formula & symmetry & system & functional & remark & result \\
\hline
amorphous indium-zinc oxide (1:5 In:Zn) & - & Zn atom (bonded to 4 O; to 3 O without the defect; 3.12 Å from the defect) at an O vacancy (charge +2; the missing O was bonded to 1 In and 2 Zn; nearest metals In at 2.1 Å, Zn at 2.3 Å, Zn at 2.4 Å, Zn at 3.1 Å and Zn at 3.1 Å) & LAK on r2SCAN geometries & such values missed their lab check; a learned potential made the glass & ⁶⁷Zn quadrupolar coupling constant C_Q 38.3 MHz \\
NF3 on unpassivated, bare Cu(100) & - & 0.99 intact molecules per nm² & r2SCAN+rVV10 & this method missed its lab check; at best metastable, as a reacted form is lower in r2SCAN+rVV10 & adsorption energy E_ads (negative = exothermic) -0.28 eV \\
clean NiSi(010) (Pnma setting, b the shortest axis) & - & C atom (bonded to H, N and C, and to Si of the surface) of intact adsorbed pyrrole, θ = 0.89 nm⁻² & PBEsol ΔSCF on r2SCAN+rVV10 geometries & its lab check passed, but had no case like this; the thin slab distorts; the surface is metastable, as it has a lower form & C 1s binding energy (referenced to the Fermi level, calibrated to one measured line) 285.53 eV \\
amorphous gallium-zinc oxide (2:1 Ga:Zn) & - & O atom (bonded to 3 Ga; 2.46 Å from the defect) at an O vacancy (charge 0; the missing O was bonded to 2 Ga and 1 Zn; nearest metals Zn at 1.5 Å, Ga at 1.6 Å, Ga at 1.8 Å, Ga at 3.1 Å and Ga at 3.3 Å) & LAK on r2SCAN geometries & such values missed their lab check; a learned potential made the glass & electric quadrupole coupling constant C_Q of the O-17 nucleus -2.57 MHz \\
pristine (111) facet of Ir & - & ordered monolayer of C6H6O (R-OH → RO* + ½ H2, R = phenyl), molecular coverage 4.49 nm⁻², 2 per periodic cell & BEEF-vdW on rev-vdW-DF2 geometries & not checked against measurements & work function Φ of the uncoated substrate 5.72 eV \\
Si(100)-(2×1), with one NH2 and one H on each dimer, and every NH2 on the same side of the row & - & band of the N-C stretch of CH2 bonded to C and N (mixed with the C-C stretch of CH3 bonded to C; wag of NH2 bonded to Hf and Si; the lower in wavenumber of 2 such; one mode per cell) at the reacting site after the step N-H* + Hf(NEtMe)4 → N-Hf(NEtMe)3* + HNEtMe, 1.2 nm² cell & DFT (PBEsol) & not checked against measurements; the product may have lower forms; rough, from few k-points & in-plane infrared intensity I_x + I_y per cell 59 km/mol \\
O vacancy in Mo(110)/m-HfO2(010)/Mo(110) & - & 6.7 angstrom from the electrode's outer atomic plane at interface no. 1, inside monoclinic HfO2, bonding partners 4 Hf, 9.4×10¹³ per square centimetre & r2SCAN meta-GGA & one site in one model; not checked against measurements & E_f at the electrode's E_F (O2 molecule reference) 6.76 eV; O scavenging energy, site to electrode interstitial (negative if favorable) 5.99 eV; ΔE for O transfer from this site to the nearest interface (negative = exothermic) 2.08 eV \\
AlCl adlayer on the Al-terminated Ni2Al3(10-11) surface & - & in-plane cell area 1.21 nm² & RPBE//rev-vdW-DF2 & not checked against measurements & average adsorption energy per adsorbate at a coverage of 0.8 nm⁻² (negative if bound) -2.11 eV; average adsorption energy per adsorbate at a coverage of 5.8 nm⁻² (negative if bound) -1.73 eV; average adsorption energy per adsorbate at a coverage of 8.3 nm⁻² (negative if bound) -1.53 eV; average adsorption energy per adsorbate at a coverage of 9.9 nm⁻² (negative if bound) -1.35 eV \\
α-cristobalite SiO2(101) with 4.9 single silanols per nm² & - & O atom (in C3H8O3V; bonded to H and V; donating an H bond to O) of the adsorbed product of the step O-VO(OiPr)2* + H2O → O-VO(OH)(OiPr)* + iPrOH (earlier: VO(OiPr)3 binds at O-H and loses OiPr as iPrOH), coverage 0.61 per nm² & HSE06 ΔSCF on r2SCAN+rVV10 geometries & not checked against measurements; the product may have lower forms & core-level O 1s binding-energy shift (relative to O bonded to V in gaseous VO(OiPr)3) 1.01 eV \\
an α-In2Se3-type monolayer of GaInSe2Te (Se-Ga-Te-In-Se from the bottom) & - & the polar form is the one with its fourfold metal below, uniform polarization reversal at fixed lattice & DFT (PBEsol) & not checked against measurements; rough, as the gap is nearly or fully closed; the gap closes away from the polar form, so it's sensitive to the k-mesh & polarization switching barrier starting from the polar form 214.36 meV per 5-atom cell; reverse switching barrier (reversed → polar) 5.56 meV per 5-atom cell \\
Ta(110) bearing 0.8 terrace Cl per nm² & - & etch step *TaCl2 + *Cl → TaCl3(g) (the Ta is an adatom, and takes Cl from the terrace), surface area of 1.23 nm² per cell & r2SCAN+rVV10 & the saddle may be that of another motion & q_Bader(Cl, reacting atom) at the TS -0.75 e \\
interstitial H near the a-Al2O3/a-Si3N4 interface & - & d = 2.4 Å from interface 2 into a-Si3N4, bonding: 1 N (q = +1), 1 Si (q = -1) & r2SCAN meta-GGA & one site in one model; not converged with the cell's size; its depth differs with its charge; the same calculation in HSE06 missed its lab check & (+1/-1) charge transition level above the VBM of amorphous Si3N4 1.76 eV \\
4H-SiC & - & hydrogen interstitial complexed with a vanadium substitutional on silicon, Si_k site, net magnetic moment 1 μB when the charge is -1 and 2 μB when it is -2 & HISS & such values missed their lab check & emission FWHM at 0 K for electron capture in charge state -1 0.45 eV; FWHM at 0 K of the luminescence from hole capture by a centre of charge -2 0.45 eV \\
β-Ga2O3 & No. 12 & lithium–iron defect pair (LiGa–FeGa), charge -1, spin 2, on the Ga site with 4 O at a mean 1.84 Å and the Ga site with 6 O at a mean 2.00 Å, about C1 symmetry, nucleus: O with 2 Ga at 1.86 to 1.94 Å and 1 Fe at 1.95 Å, 1.95 Å from the atom with the most spin & HSE06 hybrid DFT & - & isotropic ¹⁷O hyperfine constant A_iso -16.8 MHz; anisotropic ¹⁷O hyperfine coupling constant b (A∥ = a + 2b) -2.97 MHz; eQV_zz/h at the ¹⁷O nucleus 4.63 MHz; asymmetry parameter η 0.29; ∫(ρ↑ − ρ↓) dV over the atom's Voronoi cell 0.137 electrons; N_s↑ − N_s↓ in the atom's PAW sphere 0.008 electrons \\
Ni adatom on Pt(100) & - & - & r2SCAN+rVV10 & - & place-exchange energy with a surface atom 0.349 eV \\
Fe_6 on clean β-Si3N4(0001) & - & most stable flat-lying geometry & r2SCAN+rVV10 & its magnetic state differs between methods; the surface is metastable, as it has a lower form; the flat form isn't level & closest Fe···Fe contact within the cluster 2.40 Å; nearest-neighbor distance to a surface N atom 1.92 Å; sum of the Bader charges of the cluster atoms 3.31 e; μ_spin(cluster), Hirshfeld 19.6 μB; E_adh (vs. isolated cluster at its as-adsorbed geometry, positive if bound) 18.63 eV \\
additional iridium atom in the amorphous Hf2Si2O5N2 matrix & - & charge state q = +1, electron chemical potential at midgap, average over the cells' most stable sites & HSE06 on r2SCAN geometries & not checked against measurements; a learned potential made the glass & solution energy relative to an isolated Ir atom -3.85 eV \\
single F atom adsorbed on clean GaAs(110) & - & - & HSE06//r2SCAN+rVV10 & the same calculation in r2SCAN+rVV10 missed its lab check on barriers & E_d (hopping, second easiest direction) 1.574 eV \\
interstitial O near the SiO2/Si0.5Ge0.5(001) interface, with the Si0.5Ge0.5 strained to Si & - & 0.3 Å into the amorphous SiO2 from interface 1, bonded to 2 Si at charge 0, bonded to 2 Si at charge -2, Fermi level at the VBM of Si0.5Ge0.5, against O2 molecules & r2SCAN meta-GGA & one site in one model; not checked against measurements & formation energy (q = 0) -3.90 eV \\
amorphous In-Ga-Zn oxide (In:Ga:Zn = 2:1:1) & - & In atom (bonded to 6 O; 3.07 Å from the defect) at interstitial H (charge -1; as H on metal; nearest metals Ga at 1.6 Å, In at 2.6 Å, Ga at 2.7 Å, Zn at 2.7 Å and Ga at 2.8 Å) & HSE06 on r2SCAN geometries & such values missed their lab check, which had only other elements; a learned potential made the glass; usually not the lowest form at this charge & C_Q(¹¹⁵In) 102 MHz \\
baddeleyite (ZrO2) & - & molybdenum substitutional on zirconium (MoZr), charge +1, spin 1/2, about C1 symmetry, nucleus: O with 1 Mo at 1.93 Å and 2 Zr at 2.15 to 2.24 Å, 1.93 Å from the atom with the most spin & r2SCAN on HSE06 geometries & in a test radical the isotropic part was over 25% off the all-electron value & isotropic ¹⁷O hyperfine constant A_iso -2.04 MHz; anisotropic ¹⁷O hyperfine coupling constant b (A∥ = a + 2b) -6.30 MHz \\
slab of GaN(0001) passivated with NH2 on ¾ of its uppermost Ga atoms and NH3 on the remaining ¼ & - & etch step *Ga + *NH2 + HI(g) → *Ga-I + NH3(g) (HI turning NH2 into NH3), surface area of 1.05 nm² per cell & rev-vdW-DF2//r2SCAN+rVV10 & not checked against measurements; a higher saddle may lie on the way; the polar slab has an unscreened field; the saddle covers only a later part of the step; the saddle covers only part of the step; the saddle may be that of another motion & activation energy of the reverse reaction, measured from the adsorbed products 0.78 eV \\
aqueous Ge–O bond-breaking reaction between H2O and Ge(OH)3-OSiH3 (a molecular model of the oxide of SiGe) & - & with 1 more explicit water, in pure H2O, adduct-forming associative path & DLPNO-CCSD(T)/CBS//B3LYP-D4 plus ωB97M-V/SMD solvation & this method missed its lab check & free energy of the pre-reaction complex with respect to the isolated reactants at 25 °C 18.5 kJ mol⁻¹; G(adduct intermediate) − G(separated reactants) at 25 °C 42.5 kJ mol⁻¹; G(TS2) − ΣG(isolated reactants) for Ge–O bond breaking with 2 H transfers at 25 °C 97.8 kJ mol⁻¹; relative free energy of the product complex (PC) at 25 °C, with the sum of the isolated reactants set to zero 29.5 kJ mol⁻¹ \\
interstitial O near the a-HfO2/a-In2O3 interface & - & d = 2.5 Å into a-HfO2 (interface 1), coordination 2 Hf + 1 O for charge +2 and 3 Hf for charge -2, Fermi level at the a-In2O3 valence-band maximum, μ from O2 molecules & HSE06 hybrid DFT & one site in one model; its depth differs with its charge; not checked against measurements & formation energy (q = +2) -1.31 eV \\
bare Ru(0001) & - & band of the wag of H bonded to Ru and Si (2 modes per cell) at the reacting site after the step SiH3(NiPr2) → SiH3* + NiPr2*, 1.0 nm² cell & DFT (PBEsol) & such values missed their lab check in r2SCAN+rVV10; the product may have lower forms & intensity-weighted band centre (harmonic) 444 cm^-1 \\
GeH4/In0.5Ga0.5As(110), clean surface & - & 0.69 intact molecules per nm² & rev-vdW-DF2//r2SCAN+rVV10 & the same calculation in r2SCAN+rVV10 missed its lab check; the alloy is an ordered stand-in & adsorption energy E_ads (negative = exothermic) -0.28 eV \\
corundum (Al2O3) & - & rhodium interstitial (Rh_i), charge +2, spin 1/2, about Ci symmetry, nucleus: Al with 6 O at 1.82 to 1.99 Å, 3.73 Å from the atom with the most spin, mean of 2 alike & PBEsol on HSE06 geometries & - & ²⁷Al quadrupolar coupling constant -3.79 MHz; ∫(ρ↑ − ρ↓) dV over the atom's Voronoi cell 0.004 electrons \\
H-terminated Si0.5Ge0.5(100)-(2×1) with one H per dimer atom & - & etch step (*GeH)(*Si)2Si(OH) + H2O(g) + H2O(g) → (*Si)2Si(OH)2 + *GeH2 + H2O(g) (H2O breaking the Si-Ge dimer bond, with a second H2O as the proton's relay), reacting Si initially bonded to O (1.66 Å), Si (2.35 Å), Si (2.36 Å) and Ge (2.47 Å), breaking the 2.47 Å bond, cell area 1.22 nm² & r2SCAN+rVV10 & one random arrangement of the alloy; the saddle may be that of another motion & change in surface-normal dipole per cell at the TS vs. the pre-reaction surface (outward positive) 0.28 e Å; Hirshfeld charge on the reacting Ge atom at the transition state -0.09 e; Hirshfeld charge on the reacting Si atom at the transition state 0.28 e \\
A-type La2O3 & - & antimony substitutional on lanthanum (SbLa), charge -1, spin 1/2, about Cs symmetry, nucleus: La with 7 O at 2.36 to 2.79 Å, 3.48 Å from the atom with the most spin, mean of 2 alike & r2SCAN on HSE06 geometries & this charge is never the stable one & ∫(ρ↑ − ρ↓) dV over the atom's Voronoi cell 0.039 electrons \\
homogeneous gas-phase protolytic reaction between AlH(C2H5)2 and H2 producing AlH2(C2H5) and C2H6 & - & - & CCSD(T)//ωB97X-D3(BJ) & the same calculation in ωB97M-V missed its lab check on activation energies & enthalpy of activation at 298 K (singlet pathway, from separated reactants) 106.6 kJ mol⁻¹ \\
AlN & - & cobalt substitutional on aluminum (CoAl), charge +1, spin 5/2, about C3v symmetry, nucleus: N with 1 Co at 1.90 Å and 3 Al at 1.92 Å, 1.9 Å from the atom with the most spin, mean of 4 alike & r2SCAN on HSE06 geometries & - & e²Qq/h (¹⁴N) 0.87 MHz; ∫(ρ↑ − ρ↓) dV over the atom's Voronoi cell 0.375 electrons \\
the aqueous oxidation of the Al-As bond of Al(OH)2(H2O)-AsH2 (a cluster model of AlAs) by H2O2 & - & 3 further explicit waters, etchant at 1 mol/L, multistep oxidation & ωB97M-V/SMD//B3LYP-D4 & this method missed its lab check; includes the metal's uptake of water; the metal may hold too few waters & relative electronic energy of the product complex (separated reactants set to zero) -458.3 kJ mol⁻¹ \\